Computed values

* 4H-SiC, Cl(C)–As(Si) complex, 4H polytype, charge +2, on the Si site with 4 C at 1.89 to 1.90 Å and the C site with 4 Si at 1.89 Å, atom: Cl with 3 Si at 2.23 to 2.28 Å and 1 As at 2.76 Å, part of the defect: PBEsol ΔSCF on r2SCAN geometries (remark: such values missed their lab check, which had only other elements) Cl 2p XPS chemical shift vs. Cl on the C site (q = +3) -0.84 eV